crystal; case; theory; remark; transition-state energy (relative to the separated reactants) [eV]; activation barrier (from the adsorbed state) [eV]; shift of the transition-state energy by the inhibitor (inhibited less uninhibited surface, each at its best site) [eV]
bare (0001) face of ruthenium; "reaction Ru(PhEt)(Et-chd) → Ru(PhEt)* + Et-chd* (Ru(PhEt)(Et-chd) = (1-ethyl-1,4-cyclohexadiene)(ethylbenzene)ruthenium) at a full inhibitor layer of bis(dimethylamino)dimethylsilane (bound by SiMe2(NMe2)2 → SiC6H17N2* + ½ H2; 1.9 per nm²), less one molecule per cell,, A = 1.57 nm² per cell"; optB88-vdW//r2SCAN+rVV10; not checked against measurements; -0.52; 0.77; 1.30